DFT results

thermal ALD of Ru on Ru(0001) from Ru(CH2CHCH2)2(cod), then HI, then H2 (doses: 10 Pa for 2 s then 100 Pa for 10 s then 100 Pa for 10 s, with 5 s purges, cod: 1,5-cyclooctadiene) was studied in a mean-field microkinetic model on optB88-vdW//rev-vdW-DF2 (worse than guessing on published processes) (remark: this model missed its lab check; the model has no sink for the precursor's carbon, so any that stays limits growth; no growth of Ru, with solid C favoured; that may be false, as this functional puts deposition too far uphill), where its net Ru deposition per ALD cycle at 100 °C equals 0.00 atoms/nm², its net Ru deposition per ALD cycle at 200 °C equals 0.00 atoms/nm² and its net Ru deposition per ALD cycle at 300 °C equals 0.00 atoms/nm².

RuSi growth by thermal ALD on CsCl-type RuSi(110) with Ru/Si termination (RuF5 pulsed first, SiH2Cl2 second) (doses: 10 Pa for 2 s then 100 Pa for 10 s, with 5 s purges) was studied in a mean-field microkinetic model on optB88-vdW//rev-vdW-DF2 (worse than guessing on published processes) (remark: this model missed its lab check; some by-products' volatility is assumed; saturation is unsure, as dense layers rebuild the surface; no growth of RuSi; that may be false, as this functional puts deposition too far uphill; the amount may depend on the film's assumed reach; a gap in growth may be false, as a full layer can jam in the model), where its net Ru deposition per ALD cycle at 300 °C equals 0.10 atoms/nm² and its net Si deposition per ALD cycle at 300 °C equals 0.15 atoms/nm².